Calculated properties

Si₃C (space group R3m, No. 160), uniaxial strain ε = -3% along [0001]
functional: PBE+D3(BJ)
lowest optical phonon at the zone centre (negative if imaginary): 143.7 cm⁻¹

Mo₄Ta₃Ti (space group Cmm2, No. 35), +0.5% (010) biaxial strain
functional: r²SCAN
volume: 16.7 Å³ per atom